Task: estimate the HSE06 hybrid DFT result for trigonal Ru2RhAl3 (10-10) in P-3m1, trigonal (18.2 Å film).
Answer: density of states within about 0.2 eV of the Fermi level 0.280 states/eV per atom

Task: estimate the HSE06 hybrid DFT result for monoclinic AgInSn3 (001) in C2/m, monoclinic (5.8 Å film) (remark: doubtful).
Answer: density of states within about 0.2 eV of the Fermi level 0.301 states/eV per atom